When W<sub>2</sub>GeSi<sub>3</sub> in Cm is calculated with PBEsol, the volume per atom is 13.7 A^3/atom.

We ran LDA on Ir<sub>4</sub>Cu<sub>5</sub>Pd in P2/m and found that its volume per atom is 12.7 A^3/atom.